Calculated properties

DFT-r2SCAN run on SiO2 (space group Pn-3m) finished: strain at the best match to 4H-SiC(0001) that keeps its symmetry = 0.1 %, smallest cell that fits 4H-SiC(0001) within 2% = 25 Å², strain at the best simple match to 4H-SiC(0001) that keeps its symmetry = 0.1 %, strain at the best simple match to 4H-SiC(0001) = 0.1 %
DFT-r2SCAN run on C6 Ge3 Ta5 Ti2 V2 (space group P-6m2, hexagonal) finished: strain at the best match to 4H-SiC(0001) that keeps its symmetry = 1.3 %, smallest cell that fits 4H-SiC(0001) within 2% = 8 Å², strain at the best simple match to 4H-SiC(0001) that keeps its symmetry = 1.3 %, strain at the best simple match to 4H-SiC(0001) = 1.3 %